Computed values

Task: estimate the r2SCAN result for orthorhombic ordered CsZn1.5Cd2.5PAs2 (Fmm2) (remark: doubtful: the cell and its end members may not have kept one structure).
Answer: ΔH_mix relative to CsZn4PAs2 (P4/mmm) and CsCd4PAs2 (P4/mmm) 32.03 meV per atom